DFT results

cubic SnP; r2SCAN meta-GGA; formation energy 0.00 eV per atom
Bi2Cu3PdO7 in P2/m, monoclinic; r2SCAN meta-GGA; calculated band gap 0.53 eV
Rb4Mg3Hg3Te8 in P-1, triclinic; HSE06 hybrid DFT; calculated least direct gap 2.32 eV; calculated band gap with spin-orbit coupling 2.13 eV
Zn2W3O8 in R3m, rhombohedral; r2SCAN+U; net magnetic moment 0.00 μB per atom